Calculations on monoclinic K$_6$Ti$_2$O$_7$ (P2$_1$/c) with r²SCAN yield a powder SHG coefficient of 0.00 pm/V and a d$_{max}$ for E(2ω) ∥ E(ω) of 0.00 pm/V.

With r²SCAN, we obtain for cubic Ca$_4$Ta$_6$O$_{19}$ (I23) a powder SHG coefficient of 1.73 pm/V, a d$_{max}$ for E(2ω) ∥ E(ω) of 2.36 pm/V, a RI of 2.023 and a Miller coefficient of 0.058 pm/V.